Computed values

When SrCu<sub>2</sub>SiS<sub>4</sub> (space group No. 121) (+2.4% (001) biaxial strain) is calculated with HISS, the min. optical phonon freq. at Γ (imag. as negative) is 46.92 cm-1.

We ran HSE06+D3(BJ) on orthorhombic copper germanate (under uniaxial strain of -0.5% in the [010] direction) (remark: not the ground state) and found that its min. optical phonon freq. at Γ (imag. as negative) is 55.77 cm-1.

We ran WC on the Mg-Ni-Pd-Al compound Mg<sub>2</sub>NiPd<sub>3</sub>Al<sub>2</sub> (space group No. 107) (remark: doubtful: it includes the strain energy of another functional's geometry) and found that its ΔE<sub>mix</sub> vs. P4/mmm MgNi<sub>2</sub>Al and P4/mmm MgPd<sub>2</sub>Al is 11.43 meV per atom.

When La<sub>3</sub>Tl<sub>3</sub>Se<sub>2</sub>STe<sub>3</sub> (space group No. 8) is calculated with MACE-MPA-0 (machine-learned potential), the V/N is 35.5 Å^3/atom.

When RhNiCu2 (space group Pmm2) is calculated with PBEsol+DMFT, the largest local d moment surviving at long times in the paramagnet is 0.284 μB, the max. instantaneous d moment is 1.199 μB and the effective mass enhancement is 1.548.

We ran r2SCAN meta-GGA on YSc<sub>2</sub>In<sub>2</sub>N<sub>5</sub> (yttrium scandium indium nitride) (space group No. 166) (-0.75% (0001) biaxial strain) (remark: without LO-TO splitting) and found that its top zone-centre optical mode is 629 cm-1.

When Na2Cu2ZrO4 (space group C2/m) is calculated with HSE06 hybrid DFT, the V/N is 13.1 Å^3/atom.

We ran HSE06 hybrid DFT on the Fe-Ni-Ag compound FeNi<sub>2</sub>Ag (space group No. 166) and found that its calculated VBM–CBM gap is 0.00 eV.